We ran HSE06-D3(BJ)//r²SCAN+rVV10 on the etch step *Al + *OH + HF(g) + NH3(g) → *Al-F + H2O(g) + NH3(g) (HF turning OH into H2O, with NH3 as the proton's relay) on AlN(10-10), with one OH on each top Al and one H on each top N (0.93 nm² cell) (remark: not checked against measurements; a higher saddle may lie on the way; the saddle covers only a later part of the step; the saddle covers only part of the step; the surface is metastable, as it has a lower form) and found that its reverse activation energy relative to the adsorbed products is 0.49 eV. When OOH adsorbed on Rh(111) with a precoverage of 3.0 PF3 nm⁻² (1.01 nm² cell) is calculated with rev-vdW-DF2 (remark: an adsorbed state may be short-lived), the net Bader charge of the adsorbate is -0.54 e, the ΔΦ_ads is -0.05 eV and the maximum harmonic vibrational wavenumber of the adsorbate is 3584 cm^-1. When a vacancy of Ga next to interstitial F in wurtzite GaN (P63mc) (net spin 1 μB at charge +1 and 2 μB at charge 0) is calculated with r2SCAN (remark: the spin is unsure; may be a broken-symmetry spin state; the same atoms are lower as another defect; such energies were too low in their lab check), the Eem^vert (e⁻ capture, initial q = +1) is 1.54 eV, the vertical defect-to-conduction-band transition energy, initial charge 0 is 2.22 eV, the vertical PL energy, valence band hole captured by the defect at q = 0 is 0.15 eV and the Franck-Condon photoionization energy for hole release from charge +1 is 0.83 eV. We ran PBEsol on Ag diffusion along the (10-12)[1-210] symmetric tilt grain boundary in hcp Ru (remark: the same calculation in r2SCAN missed its lab check) and found that its relative energy of substitutional Ag, referenced to the most stable Ag state there is 0.00 eV and its energy difference between the substitutional Ag–vacancy pair on Ru sites and the most stable state of Ag there is 1.19 eV. When one impact of a neutral 25 eV Kr atom on H-Si(100)(2×1) with one Si-H bond on each dimer atom (incident along the normal, on a line that passes 1.92 Å from Si 1.2 Å below the top and 0.14 Å from Si 2.5 Å below the top, slab at 0 K) is calculated with RPBE on r²SCAN geometries (remark: not checked against measurements; the slab is thin for this impact; not converged with the k-mesh; a longer run might end differently; one trajectory, not a mean), the net reaction energy of the Kr impact, relaxed slab with Kr and all ejecta at rest, against the untouched slab and free projectile is 8.95 eV. When an ordered monolayer of the amine C6H7N (R-NH2 → RNH2*, R = phenyl) on clean β-Ga2O3 (010) surface (4.37 molecules per nm², 3 per cell) is calculated with r²SCAN+rVV10 on rev-vdW-DF2 geometries (remark: not checked against measurements; the uncoated surface has a lower, rebuilt form), the monolayer formation energy per molecule from the uncoated substrate and the vapor (negative values favorable) is -1.85 eV. When a platinum-on-zirconium substitution in monoclinic zirconia (net spin 1 μB at charge -1 and 0 μB at charge -2, in a metastable form at charge -1) is calculated with r²SCAN + one-dimensional multiphonon theory with HSE06 coupling (remark: one charge is never the lowest (negative U); the carrier changes its orbital on the way; the host also self-traps holes; from an extrapolated curve; other routes probably dominate; such values missed their lab check badly, and real capture can be far faster), the hole-capture cross section of the -2 charge state at room temperature, direct multiphonon process is 1.1e-16 cm². When an In atom (bonded to 6 O; 3.60 Å from the defect) at interstitial H (charge +1; as a hydroxyl; nearest metals Zn at 2.3 Å, Ga at 2.5 Å, Ga at 2.6 Å, In at 2.6 Å and In at 2.9 Å) in amorphous mixed oxide of indium, gallium and zinc in the atomic proportions 2:1:3 is calculated with HSE06 on r²SCAN geometries (remark: such values missed their lab check, which had only other elements; a learned potential made the glass; the sign means little, as η is near 1), the nuclear quadrupole interaction constant C_Q(¹¹⁵In) is -189 MHz. We ran r2SCAN on a Zn atom (neighbours O at 1.97, 1.97 and 1.97 Å; H at 1.73 Å; nearest metal In at 3.00 Å; 1.73 Å from the defect) at an O vacancy with two H 4.3 Å away (charge 0; as two H on metals; the missing O was bonded to 4 In; the metals nearest to the vacant site are In at 2.2 Å, In at 2.7 Å, In at 2.7 Å, In at 2.9 Å and Zn at 3.0 Å) in In-Zn-O in the amorphous phase (In:Zn at. ratio 1:2) (remark: such values missed their lab check; a learned potential made the glass; includes a lasting rearrangement of the glass) and found that its QCC C_Q for Zn-67 is 16.5 MHz and its ηQ is 0.64. When anatase TiO2 co-doped with 1 Y substituting for Ti and 1 interstitial Li per 16 formula units (lowest arrangement found, stress-free, space group P1, the ideal anatase cell's axes a ≤ b) is calculated with r²SCAN+rVV10 (remark: this method missed its lab check; the cell is polar, so this may be a frozen ferroelectric's response), the wavenumber of the soft transverse optical phonon polarised along a is 238 cm^-1, the soft-mode frequency along the b axis is 230 cm^-1, the c-axis soft-mode frequency is 326 cm^-1, the ratio of the soft-mode dielectric strength to the ionic permittivity along a is 0.57, the soft-mode share of the b-axis lattice permittivity is 0.47 and the Δε_soft/ε_ion along c is 0.26. When a Ga atom (with a share of the trapped electrons; neighbours O at 1.88, 1.93 and 1.95 Å; nearest metal Zn at 2.42 Å; 2.78 Å from the defect) at interstitial H (charge -1; as a hydroxyl; nearest metals Ga at 2.4 Å, Ga at 2.6 Å, Ga at 2.8 Å, Ga at 2.9 Å and Ga at 3.1 Å) in Ga-Zn-O in the amorphous phase (Ga:Zn at. ratio 2:1) is calculated with r2SCAN (remark: a learned potential made the glass; metals trap two of the electrons), the sphere-projected s population difference for the same atom (defective minus defect-free) is 0.14. We ran LC-ωPBE-D3(BJ)/SMD//B3LYP-D4 on the aqueous oxidation of the Si-P bond of SiH2(OH)-PH2 (a cluster model of phosphorus-doped silicon) by H2O2 with NH3 (3 further explicit waters, etchant at 1 mol/L, its parts already together, multistep oxidation) (remark: this method missed its lab check) and found that its effective activation Gibbs energy at 25 °C (maximum rise above the lowest preceding minimum, reactants included) is 73.5 kJ mol⁻¹ and its lg(k/s⁻¹) per bond from Eyring theory at 25 °C and c(preassociated etchant) = 1 mol/L is -0.1.